Calculations on CdI2Cl3 [P-1] with r2SCAN+rVV10 yield a net magnetization of 0.0 μ_B/atom.